Computed values

crystal; space group; case; functional; calculated band gap [eV]; observed
PbSnO2; Pc, no. 7; -; DD-r2SCANH with spin-orbit coupling; 2.55; -
BaCd(CO3)2; R-3, no. 148; -; HSE06; 5.46; -
Hf3Mo3Ir2; R32; -; r2SCAN; 0.00; -
RbFeSe2; I-4m2, no. 119; -; HSE06; 1.51; -
SrV2P2; I4/mmm; -; PBE; 0.00; -
CdPtSn2O6; Cmmm, no. 65; -; HSE06; 0.22; -
Ge2AsTe; R-3m, no. 166; -; HSE06; 0.00; -
Cs3NiO2(O2)2; P-1, no. 2; -; r2SCAN+U; 0.52; -
KBaNbO4; P-1, no. 2; -; r2SCAN; 4.95; -
K2NbCl6; P4/mnc, no. 128; -; r2SCAN; 0.30; -
Sr2GaTaO6; I4/m, no. 87; -; HSE06; 5.69; -
Ni2ZrAl; P63/mmc, no. 194; -; r2SCAN; 0.00; Ni2ZrAl (Heusler, Fm-3m): band gap = 0 eV (a metal, no gap)
Cs2TlMoF6; Fm-3m; -; r2SCAN; 2.63; -
SrCeGa4; P6/mmm; -; r2SCAN; 0.00; -
Rb3SiTe4; Cmcm, no. 63; -; r2SCAN+rVV10; 0.00; -
CaO2; C2/c; start: HSE06; GW (G0W0 from HSE06); 7.01; -